Ni (space group #139)
functional: DFT-r2SCAN
remark: doubtful
net magnetic moment: 0.67 μB/atom
experiment: Ni (Fm-3m): saturation moment per atom = 0.606 μB (extrapolated to 0 K)

NiCoO2 (space group #10), -1.2% biaxial strain parallel to (001)
functional: DFT (LDA)
net magnetic moment: 0.00 μB/atom

Bi2MnS4 (space group #166)
functional: rev-vdW-DF2
net magnetic moment: 0.71 μB/atom

FeNbSe4 (space group P-6m2), +1.5% uniaxial strain along [11-20]
functional: rev-vdW-DF2
net magnetic moment: 0.24 μB/atom

NbFeBa2O6 (space group #38), -1% biaxial strain parallel to (001)
functional: DFT-PBE
net magnetic moment: 0.42 μB/atom

Zn2Ni7CoLa2 (space group #187), +3% biaxial strain parallel to (0001)
functional: DFT-PBEsol
net magnetic moment: 0.16 μB/atom

Al2Co (space group #164), moments aligned ferromagnetically
functional: DFT (LDA)
net magnetic moment: 0.07 μB/atom

Co (space group #225)
functional: optB86b-vdW
net magnetic moment: 1.62 μB/atom
experiment: saturation moment per atom = 1.75 μB (fcc, 0 K)